DFT results

With HSE06+D3, we obtain for a sheet of Bi2S2Se (R-3m) (1 layer) a cleaving energy of 0.22 J/m^2.

Calculations on Au1 Bi2 Sr1 (P4/nmm, #129) with PBEsol yield a lowest optical phonon frequency at Γ (imaginary shown as negative) of 19.11 cm^-1.

With mBEEF, we obtain for a neutral Ni vacancy (6-fold site) in Ni2AgAl3 (P3m1) (24-atom cell, from the pure elements) (remark: doubtful: it includes the strain energy of another functional's geometry) a ΔEf of 1.72 eV.

With LDA, we obtain for substitutional Bi on the Te site (Bi_Te) (3-fold site) in Cr4 Te8 V1 (P-3m1, #164) (1 in 16) (remark: doubtful) a M_tot per cell of 26.29 μ_B.

Calculations on the Al3 Ga2 Mg2 (100) surface (C2/m, #12) (4.7 Å film) with vdW-DF-cx (remark: doubtful: it includes the strain energy of another functional's geometry) yield a surface energy per unit area of 1.00 J/m^2.

Calculations on the (001) surface of Hf2Ti2N3 (C2/m) (15.2 Å film) with r2SCAN yield an average nearest-neighbor distance of 2.091 Å, a film thickness measured between the outermost atomic centers of 13.57 Å and a shortest interatomic distance d_min of 1.955 Å.

With HSE06+D3(BJ), we obtain for a neutral Se monovacancy (VSe) (site 3 of 3) in Br2 Pd1 Se6 (P-1, #2) (27-atom cell) a computed widest DOS gap near the Fermi level EF of 1.455 eV and a computed gap between the highest occupied and lowest unoccupied levels of 1.455 eV.

Calculations on substitutional Cu on the Ag site (CuAg) (4-fold site) in Ag5 Ca1 F8 (I-4, #82) (1 in 10) with HSE06 (remark: doubtful: the cells may be in different spin or electronic states, so their differences needn't come from the stated change) yield a D(E) averaged from about 0.4 eV below to about 0.4 eV above EF of 0.000 states/eV per atom.

Calculations on the Ni2 Sn3 (0001) surface (P63/mmc, #194) (6.2 Å film) with HSE06 (remark: doubtful: it includes the strain energy of another functional's geometry) yield a surface energy per unit area of 0.88 J/m^2.

Calculations on the Au1 Mg1 Pd1 Zn1 (110) surface (F-43m, #216) (8.8 Å film) with r2SCAN yield a D(E) averaged from about 0.2 eV below to about 0.2 eV above EF of 0.344 states/eV per atom.

With PBEsol, we obtain for the Ag5 Cu4 (10-10) surface (P31m, #157) (12.4 Å film) a vacuum work function of 4.25 eV.

Calculations on the ordered ZnSe0.2Te0.8 (100) surface (I-4m2, #119) (6.4 Å film) with PBEsol yield a surface energy per unit area of 0.36 J/m^2.

Calculations on substitutional vanadium on the Cr site in Cr1 O4 Sc1 (Cmcm, #63) (1 in 6) with r2SCAN yield a D(E) averaged from about 0.4 eV below to about 0.4 eV above EF of 0.266 states/eV per atom, a near-EF spin polarization of 99.94 %, a M_tot per cell of 5 μ_B and a maximum local spin moment of 0.847 μ_B.

With r2SCAN, we obtain for the Hf2AlC MAX phase (11-20) surface (P63/mmc, #194) (6.5 Å film) a D(E) averaged from about 0.2 eV below to about 0.2 eV above EF of 0.583 states/eV per atom.

With PBEsol, we obtain for a neutral Pd-on-Pt antisite in MgPtPdAu (Pmmm) (32-atom cell) a D(E) averaged from about 0.4 eV below to about 0.4 eV above EF of 0.612 states/eV per atom.

With r2SCAN, we obtain for Ba2 Ni1 O6 Sb1 (Fm-3m, #225) a ν_VRH of 0.248, a longitudinal wave velocity of the polycrystalline aggregate of 6.244 km/s, a transverse sound velocity vt of the polycrystalline aggregate of 3.615 km/s and a Debye characteristic temperature from elastic data of 509.2 K.

Calculations on neutral As on the P site (AsP) (site 4 of 4) in Al1 As3 In6 P4 (Cm, #8) (42-atom cell, from the pure elements) with PBEsol yield a ΔEf of 0.13 eV.

Calculations on the Cu1 Fe1 Pd2 (110) surface (P4/mmm, #123) (5.8 Å film) with EAM (force field) yield a surface energy per unit area of 1.67 J/m^2.

With PBEsol, we obtain for Al4 Ge1 Ni1 Ru4 (Cm, #8) a heat of formation of -0.64 eV atom⁻¹.

Calculations on a neutral At monovacancy (VAt) (site 3 of 4) in At3 Cd1 (C2, #5) (32-atom cell, Cd-rich) with r2SCAN yield a ΔEf of 1.54 eV.

With HSE06, we obtain for S substituting for O (site 2 of 4) in Sc2ZnO4 (R3m) (1 in 16) (remark: doubtful: it includes the strain energy of another functional's geometry) a substitution energy of 3.62 eV.

Calculations on the (11-20) surface of LaPd2Ga (R-3m) (6.6 Å film) with HSE06 yield a computed E_gap of 0.00 eV.

With HSE06, we obtain for the Cr1 Ge1 O4 (100) surface (I41md, #109) (9.3 Å film) a total magnetic moment per atom of 0.33 μ_B/atom.

With LDA, we obtain for a neutral Zn monovacancy (VZn) (site 5 of 6) in ordered ZnS0.5Te0.5 (Cm, #8) (36-atom cell, from the pure elements) (remark: doubtful: it includes the strain energy of another functional's geometry) a ΔEf of 2.87 eV.